Calculated properties

Ti3CuAu2 (space group Pmma) was studied in GGA-PBEsol, where its shear modulus equals 59 GPa and its Young's modulus equals 156 GPa.
GaIn2ScN4 (space group #31) was studied in r²SCAN, where its shear modulus equals 60 GPa and its Young's modulus equals 159 GPa.
ZnH2 (space group #122) was studied in r²SCAN, where its shear modulus equals 14 GPa and its Young's modulus equals 31 GPa.
RhSc6LiBr12 (space group #148) was studied in r²SCAN, where its shear modulus equals 15 GPa and its Young's modulus equals 38 GPa.
Co4Fe3Ge (space group #123) was studied in r²SCAN, where its shear modulus equals 111 GPa and its Young's modulus equals 281 GPa.
Within r²SCAN, AgF3 (space group #15) is found to have a shear modulus of 13 GPa and a Young's modulus of 35 GPa.
Within r2SCAN+U, low-temperature V3O5 is found to have a shear modulus of 94 GPa and a Young's modulus of 245 GPa.
Within r2SCAN+rVV10, W11TaGaSe6S18 (space group #193) is found to have a shear modulus of 30 GPa and a Young's modulus of 73 GPa.
Within r²SCAN, Ir2RuTi2Ge2 (space group #122) is found to have a shear modulus of 101 GPa and a Young's modulus of 261 GPa.
Within r²SCAN, HfTi2Sn3B2O9N2 (space group P312) is found to have a shear modulus of 24 GPa and a Young's modulus of 59 GPa.
Within r²SCAN, Na2Ti2SbO15P3 (space group #2) is found to have a shear modulus of 55 GPa and a Young's modulus of 139 GPa.
Within r²SCAN, Y4N2Te3 (space group #12) is found to have a shear modulus of 18 GPa and a Young's modulus of 49 GPa.